Simulation summary

| formula | system | theory | remark | result |
|---|---|---|---|---|
| cubic InAs(110) with a zinc-blende ZnTe(110) overlayer | - | r²SCAN+rVV10 with dielectric-dependent hybrid r²SCAN band edges | - | band offset VBM(film) − VBM(substrate) -0.25 eV |
| In0.25Al0.75As/In0.8125Ga0.1875P heterostructure, (110) orientation, at the in-plane lattice constant of InP | - | HSE06 + spin-orbit coupling | - | band offset CBM(second layer) − CBM(first layer) -0.500 eV; band offset VBM(first layer) − VBM(second layer) 0.097 eV; calculated band gap Eg of the first layer 1.713 eV; calculated band gap Eg of the second layer 1.310 eV |
| P21/m TaSe3(001) on R-3m LiPb(01-12) | - | r²SCAN+rVV10 | - | ideal work of separation 0.85 J/m²; shortest interatomic distance across the interface 2.66 angstrom; contact potential across the interface 1.86 eV |
| film of fcc Au(111) on cubic YIr2(111) | - | r²SCAN+rVV10 | - | ideal work of separation 3.38 J/m²; shortest interatomic distance across the interface 2.73 angstrom; contact potential across the interface 1.37 eV |
| film of cubic SrF2(110) on bcc Nb(110) | - | r²SCAN+rVV10 | an idealized interface; this method failed its lab check | clamped-ion inverse interface capacitance -1.5 m²/F; additional equivalent oxide thickness (EOT) with clamped ions -0.5 angstrom |
| ZrOs/GaSb(110) Schottky contact | - | r²SCAN with HSE06 band edges | this method failed its lab check | electron injection barrier 0.10 eV; hole injection barrier 0.44 eV |
| PtSi/amorphous Al2O3 interface | - | DFT-r2SCAN | a learned potential made the glass; this method failed a lab check: effective work function on HfO₂ | effective workfunction Φ_eff 4.491 eV |
| CoAl on β-Ga2O3(001) | - | DFT-r2SCAN | - | specific interfacial energy -1.20 J/m² |
| Zn0.9375Cd0.0625S0.375Se0.625/Ge0.96875Sn0.03125 heterostructure, (110) orientation, at the in-plane lattice constant of Ge | - | HSE06 + spin-orbit coupling | this method failed a lab check: barrier for electrons | band offset CBM(second layer) − CBM(first layer) -0.047 eV |
| trigonal SrSb2O6(10-12) contacted by monoclinic Ta2Te3(20-1) | - | r²SCAN+rVV10 with HSE06 band edges | this method failed a lab check: a barrier's change between two metals on one substrate | electron injection barrier 1.53 eV; hole injection barrier 3.32 eV |
| Mn in place of Al or Ga at the interface of AlN on GaN(0001) | 2.85×10¹⁴ per cm² | DFT-HSE06 | a nearly equal site gives another shift | relative energy (Al site in the 2nd atomic layer of AlN vs. main interface site) 0.00 eV; relative energy (Al site in bulk-like AlN vs. main interface site) -0.04 eV |
| amorphous Ga2Zr2O7 on 4H-SiC | - | dielectric-dependent PBE0 | a learned potential made the glass | calculated insulator band gap 5.647 eV |
| HfGe2/4H-SiC(000-1) Schottky contact | - | r²SCAN with HSE06 band edges | this method failed its lab check | electron injection barrier 1.43 eV; hole injection barrier 1.70 eV |
| film of tetragonal BaO2(001) on rhombohedral KSmS2(10-14) | - | r²SCAN+rVV10 | - | ideal work of separation 0.50 J/m²; shortest interatomic distance across the interface 2.39 angstrom; interface dipole Δ -0.63 eV |
| crystalline Nb3ScN4/amorphous Al2O3 interface, with 2 O/nm² at the interface | - | DFT-r2SCAN | a learned potential made the glass | vacuum work function of the separated metal slab 4.750 eV; unrelaxed work of adhesion 3.065 J/m² |
| Pnma PtSi(101) on Pnma SnS(100) | - | r²SCAN+rVV10 with HSE06 band edges | this method failed a lab check: a barrier's change between two metals on one substrate | electron injection barrier 0.71 eV; hole injection barrier 0.52 eV |
| amorphous Mg0.7Al0.3O1.15 on Ge | - | DFT-r2SCAN | a learned potential made the glass; this method failed its lab check | mass density of the insulator 2.891 g/cm³; insulator's high-frequency relative permittivity ε∞ 2.761 |
| P63/mmc Na3P(10-11) on I-42d AgGaTe2(103) | - | r²SCAN+rVV10 | - | ideal work of separation 0.89 J/m²; shortest interatomic distance across the interface 2.30 angstrom; interface dipole Δ -2.69 eV |
| Ni(111) on Nb2O5(111) | - | r²SCAN+rVV10 | this method failed a lab check: a work of adhesion's change between two substrates | ideal work of separation 1.29 J/m²; metal–substrate work of adhesion Wa (not exceeding 2σ_metal) 1.29 J/m²; θc 119 degrees |
| film of rhombohedral PdCoO2(0001) on orthorhombic Cs2P3(001) | - | r²SCAN+rVV10 | - | shortest interatomic distance across the interface 2.80 angstrom; interface dipole Δ 6.39 eV |
| In0.6875Al0.3125As0.625P0.375/In0.6875Al0.25Ga0.0625As heterostructure, (001) orientation, at the in-plane lattice constant of InP | - | HSE06 + spin-orbit coupling | - | band offset CBM(second layer) − CBM(first layer) -0.247 eV; band offset VBM(first layer) − VBM(second layer) -0.199 eV; calculated band gap Eg of the first layer 1.358 eV; calculated band gap Eg of the second layer 0.911 eV |
| film of α-GaGeTe(0001) on orthorhombic Ta3N5(001) | - | r²SCAN+rVV10 | - | ideal work of separation 0.45 J/m²; shortest interatomic distance across the interface 3.12 angstrom; interface dipole Δ -0.51 eV |
| LaLuO3/LaScO3 heterostructure, (001) orientation, at the in-plane lattice constant of Sr0.5Pb0.5ZrO3 | - | a dielectric-dependent hybrid + spin-orbit coupling | this method failed a lab check: barrier for electrons | band offset CBM(second layer) − CBM(first layer) -0.833 eV |
| Pt(111) on BaWO4(001) | - | r²SCAN+rVV10 with HSE06 band edges | - | electron injection barrier 2.76 eV |